DFT results

r²SCAN+rVV10 predicts that the reaction O-H* + ZrCl4 → O-ZrCl3* + HCl (first ligand exchange) on (OH + H)/Si(100)-(2×1) at one pair per dimer with all OH along the same edge of the row (A_cell = 1.18 nm²) (remark: its k-points omit Γ, so the gap may be too wide) has a slab ε_LUMO referenced to the vacuum level (after the step, any evolved gas removed) of -4.43 eV.